* AlGa4AsSb4 [Cm]: PBEsol ΔE_mix vs. Cm Ga5AsSb4 and Cm Al5AsSb4 8.140 meV/atom